Computed values

HSE06 on r²SCAN geometries gives an H atom (neighbours Ga at 1.57 Å (which has 3 O); nearest O at 2.46 and 2.60 Å) at an O vacancy holding one H (charge 0; as H on metal; the missing O was bonded to 2 In and 1 Ga; nearest metals Ga at 2.1 Å, Ga at 2.3 Å, In at 2.5 Å, In at 2.7 Å and In at 3.4 Å) in amorphous InGaZnO4 (remark: a learned potential made the glass; it may ionize in a larger cell; this form is never the stable one in HSE06) a s-projected atomic spin population (PAW sphere) of 0.004 electrons.